DFT results

Calculations on Ruddlesden-Popper Sr3Cr2O7 (I4/mmm) with r²SCAN+U yield a formation energy of -2.7 eV per atom. Calculations on the manganese copper phosphide MnCuP (P-62m) with GGA-PBE yield a volume of 13 Å³ per atom.